ordered ZnS0.2Se0.4Te0.4 in R3m, no. 160 / r2SCAN / calculated E_gap 0.9 eV
Al2InN3 in Cc, no. 9 / HISS / calculated E_gap 4.0 eV
P4Pd2Sr in I4/mmm, no. 139 / PBEsol+DMFT / calculated E_gap 0.0 eV
C4Hf3Ta in Cmmm, no. 65 / HSE06 / calculated E_gap 0.0 eV